Simulation summary

The (100) facet of La21Mn8Sn7C12 (lanthanum manganese tin carbide) (Fm-3m, #225) (terminated by La5Sn5 over 2 C and, on the other side, terminated by 2 C over 4 La) was studied in r²SCAN, where its surface energy averaged over both terminations equals 0.91 J/m^2 and its average of the principal surface stresses (mean of both faces, tension positive) equals 0.6 N/m.

The (100) facet of YSc2InO (yttrium scandium indium oxide) (P4/mmm, #123) (terminated by YScO over ScIn and, on the other side, terminated by ScIn over YScO) was studied in r²SCAN, where its surface energy averaged over both terminations equals 1.21 J/m^2 and its average of the principal surface stresses (mean of both faces, tension positive) equals 2.2 N/m.

Within r²SCAN, Pt in dilute solid solution in L10 MnIr (remark: it replaces Ir; with a chemical potential of -0.66 eV for the replaced atom) is found to have a solution energy relative to the elemental solute of -0.96 eV.

A Ba-for-Rb substitution in Rb2Ag4S3 (rubidium silver sulfide) (C2/m, #12) (Wyckoff 4i, x = 0.31, y = 0, z = 0.16, growth conditions giving the defect its lowest formation energy) was studied in r2SCAN with HSE06 band edges, where its defect formation energy with EF halfway between the VBM and CBM equals 0.63 eV.

A Cl-for-O substitution in tetragonal ErPO4 was studied in r2SCAN with HSE06 band edges (remark: 4f levels left out), where its (+1/-1) charge transition level above the VBM equals 4.51 eV and its (+1/-1) charge transition level below the CBM equals 3.57 eV.

Within r2SCAN with HSE06 band edges, Y on Ce's site in ceria (CeO2) (Fm-3m) (in the growth that favours it most) (remark: further charges may be stable) is found to have a defect formation energy with EF halfway between the VBM and CBM of 0.40 eV.

Within r²SCAN, a random solid solution of BaZr0.238Sn0.762O3 (Pm-3m, #221) is found to have a mixing energy per atom (ΔE_mix) of -11.4 meV atom⁻¹, an interaction parameter Ω of -0.313 eV per shared site, a volumetric mass density of 6.92 g/cm³ and a relative volume deviation from Vegard's law of 0.0 %.

A C-for-O substitution in Bi2Pt2O7 pyrochlore (site (0.42, 0.12, 0.12), multiplicity 48, Wyckoff letter f) was studied in r2SCAN with HSE06 band edges (remark: further charges may be stable), where its ZPL position for hole capture by a center of charge -1 equals 1.21 eV, its structural relaxation energy after a defect of charge -1 captures a hole equals 0.23 eV, its average phonon energy for hole capture in charge state -1 equals 45 meV, its HR factor S, lower limit (h⁺ capture, charge state -1) equals 5.1, its crossing-point barrier for nonradiative multiphonon hole capture by the center in charge state -1 equals 1.05 eV and its emission peak energy for radiative hole capture in charge state -1 equals 0.98 eV.